At the r²SCAN level, Mg2Cu9In (space group R-3m) shows an ε″ (interband, 0.5 eV) of 123, an ε″ (interband, 0.75 eV) of 44, an ε″ (interband, 1 eV) of 25, an ε″ (interband, 1.25 eV) of 14, an ε″ (interband, 1.5 eV) of 7.6 and an ε″ (interband, 2 eV) of 7.7.
According to r²SCAN, Ni2Ga (space group P-3m1) has an ε″ (interband, 3 eV) of 6.5 and an ε″ (interband, 5 eV) of 9.4.
At the r²SCAN level, BaY2AgAu2In3 (space group Amm2) shows an ε″ (interband, 0.5 eV) of 48, an ε″ (interband, 0.75 eV) of 44, an ε″ (interband, 1 eV) of 47, an ε″ (interband, 1.25 eV) of 32, an ε″ (interband, 1.5 eV) of 29 and an ε″ (interband, 2 eV) of 19.
At the r²SCAN level, TiTaCrIr (space group F-43m) shows an ε″ (interband, 0.5 eV) of 32, an ε″ (interband, 0.75 eV) of 37, an ε″ (interband, 1 eV) of 29, an ε″ (interband, 1.25 eV) of 37, an ε″ (interband, 1.5 eV) of 50 and an ε″ (interband, 2 eV) of 44.
According to r²SCAN, Sc2Rh3Au3 (space group Pmmm) has an ε″ (interband, 3 eV) of 20 and an ε″ (interband, 5 eV) of 6.7.
According to r²SCAN, Ni3RhGa4 (space group R3) has an ε″ (interband, 0.5 eV) of 47, an ε″ (interband, 0.75 eV) of 34, an ε″ (interband, 1 eV) of 23, an ε″ (interband, 1.25 eV) of 21, an ε″ (interband, 1.5 eV) of 22 and an ε″ (interband, 2 eV) of 19.
According to r²SCAN, Fe2TiGe (space group P4/mmm) has an ε″ (interband, 3 eV) of 14 and an ε″ (interband, 5 eV) of 9.7.
At the r²SCAN level, CoNiZn2 (space group P4/mmm) shows an ε″ (interband, 0.5 eV) of 72, an ε″ (interband, 0.75 eV) of 67, an ε″ (interband, 1 eV) of 42, an ε″ (interband, 1.25 eV) of 41, an ε″ (interband, 1.5 eV) of 32 and an ε″ (interband, 2 eV) of 16.
At the r²SCAN level, BaNi2Zn (space group Pmma) shows an ε″ (interband, 0.5 eV) of 29, an ε″ (interband, 0.75 eV) of 28, an ε″ (interband, 1 eV) of 27, an ε″ (interband, 1.25 eV) of 21, an ε″ (interband, 1.5 eV) of 20 and an ε″ (interband, 2 eV) of 16.
At the r²SCAN level, K2Ga2Sn (space group I4/mmm) shows an ε″ (interband, 3 eV) of 14 and an ε″ (interband, 5 eV) of 4.5.
At the r²SCAN level, Sr4Au3Al (space group Pmm2) shows an ε″ (interband, 3 eV) of 5.9 and an ε″ (interband, 5 eV) of 4.4.
At the r²SCAN level, Ag2GaS3 (space group Imm2) shows an ε″ (interband, 0.5 eV) of 17, an ε″ (interband, 0.75 eV) of 24, an ε″ (interband, 1 eV) of 6.6, an ε″ (interband, 1.25 eV) of 3.5, an ε″ (interband, 1.5 eV) of 0.70 and an ε″ (interband, 2 eV) of 0.74.
According to r²SCAN, PdAl5 (space group I4/mcm) has an ε″ (interband, 3 eV) of 22 and an ε″ (interband, 5 eV) of 4.7.
According to r²SCAN, Tm3Cu4Sn4 (space group C2/m) has an ε″ (interband, 3 eV) of 18 and an ε″ (interband, 5 eV) of 8.3.
According to r²SCAN, dyscrasite (Ag3Sb) (space group Pmm2) has an ε″ (interband, 0.5 eV) of 71, an ε″ (interband, 0.75 eV) of 36, an ε″ (interband, 1 eV) of 30, an ε″ (interband, 1.25 eV) of 36, an ε″ (interband, 1.5 eV) of 22 and an ε″ (interband, 2 eV) of 18.
At the r²SCAN level, Co2Zn (space group I4/mmm) shows an ε″ (interband, 3 eV) of 9.9 and an ε″ (interband, 5 eV) of 7.0.
At the r²SCAN+rVV10 level, CaAs (space group P63/mmc) shows an ε″ (interband, 0.5 eV) of 0.00, an ε″ (interband, 0.75 eV) of 0.00, an ε″ (interband, 1 eV) of 0.00, an ε″ (interband, 1.25 eV) of 0.04, an ε″ (interband, 1.5 eV) of 0.08 and an ε″ (interband, 2 eV) of 0.26.
At the r²SCAN level, LaZrRh (space group P4/nmm) shows an ε″ (interband, 3 eV) of 15 and an ε″ (interband, 5 eV) of 9.3.
According to r²SCAN, ScAuIn2 (space group I4/mmm) has an ε″ (interband, 0.5 eV) of 60, an ε″ (interband, 0.75 eV) of 66, an ε″ (interband, 1 eV) of 56, an ε″ (interband, 1.25 eV) of 45, an ε″ (interband, 1.5 eV) of 41 and an ε″ (interband, 2 eV) of 23.
At the r²SCAN level, Y3Au4Al2 (space group C2/m) shows an ε″ (interband, 0.5 eV) of 63, an ε″ (interband, 0.75 eV) of 47, an ε″ (interband, 1 eV) of 37, an ε″ (interband, 1.25 eV) of 26, an ε″ (interband, 1.5 eV) of 22 and an ε″ (interband, 2 eV) of 14.
At the r²SCAN level, Ca3MgPd3 (space group Cmcm) shows an ε″ (interband, 0.5 eV) of 71, an ε″ (interband, 0.75 eV) of 49, an ε″ (interband, 1 eV) of 39, an ε″ (interband, 1.25 eV) of 21, an ε″ (interband, 1.5 eV) of 13 and an ε″ (interband, 2 eV) of 7.4.
At the r²SCAN level, Ca2NiSn6 (space group Amm2) shows an ε″ (interband, 0.5 eV) of 51, an ε″ (interband, 0.75 eV) of 35, an ε″ (interband, 1 eV) of 35, an ε″ (interband, 1.25 eV) of 28, an ε″ (interband, 1.5 eV) of 21 and an ε″ (interband, 2 eV) of 19.
At the r²SCAN+rVV10 level, BaAlAs2 (space group Immm) shows an ε″ (interband, 0.5 eV) of 20, an ε″ (interband, 0.75 eV) of 9.1, an ε″ (interband, 1 eV) of 8.7, an ε″ (interband, 1.25 eV) of 5.3, an ε″ (interband, 1.5 eV) of 3.1 and an ε″ (interband, 2 eV) of 5.4.
At the r²SCAN level, Zr4CuP (space group P4/mcc) shows an ε″ (interband, 0.5 eV) of 76, an ε″ (interband, 0.75 eV) of 66, an ε″ (interband, 1 eV) of 46, an ε″ (interband, 1.25 eV) of 34, an ε″ (interband, 1.5 eV) of 27 and an ε″ (interband, 2 eV) of 23.
At the r²SCAN level, Ta11Nb4B20 (space group Immm) shows an ε″ (interband, 0.5 eV) of 54, an ε″ (interband, 0.75 eV) of 40, an ε″ (interband, 1 eV) of 30, an ε″ (interband, 1.25 eV) of 25, an ε″ (interband, 1.5 eV) of 25 and an ε″ (interband, 2 eV) of 17.
According to r²SCAN, LaIr2Sn2 (space group P21/m) has an ε″ (interband, 3 eV) of 11 and an ε″ (interband, 5 eV) of 8.0.
At the r²SCAN level, LiNdGe (space group P-62m) shows an ε″ (interband, 3 eV) of 13 and an ε″ (interband, 5 eV) of 7.1.
At the r²SCAN level, NaAg2F4 (space group I41/amd) shows an ε″ (interband, 0.5 eV) of 2.5, an ε″ (interband, 0.75 eV) of 0.23, an ε″ (interband, 1 eV) of 0.18, an ε″ (interband, 1.25 eV) of 0.18, an ε″ (interband, 1.5 eV) of 0.12 and an ε″ (interband, 2 eV) of 0.25.
According to r²SCAN, YbGa4Ge2 (space group I4cm) has an ε″ (interband, 3 eV) of 24 and an ε″ (interband, 5 eV) of 5.8.
According to r²SCAN, Hf5SnSb2 (space group I4/mcm) has an ε″ (interband, 0.5 eV) of 68, an ε″ (interband, 0.75 eV) of 37, an ε″ (interband, 1 eV) of 36, an ε″ (interband, 1.25 eV) of 31, an ε″ (interband, 1.5 eV) of 21 and an ε″ (interband, 2 eV) of 17.
According to r²SCAN+rVV10, CaSnAs (space group P4/nmm) has an ε″ (interband, 0.5 eV) of 2.8, an ε″ (interband, 0.75 eV) of 2.8, an ε″ (interband, 1 eV) of 5.3, an ε″ (interband, 1.25 eV) of 12, an ε″ (interband, 1.5 eV) of 6.4 and an ε″ (interband, 2 eV) of 9.4.
According to r²SCAN, NiRu2Ga3 (space group Cmmm) has an ε″ (interband, 0.5 eV) of 18, an ε″ (interband, 0.75 eV) of 21, an ε″ (interband, 1 eV) of 20, an ε″ (interband, 1.25 eV) of 21, an ε″ (interband, 1.5 eV) of 23 and an ε″ (interband, 2 eV) of 17.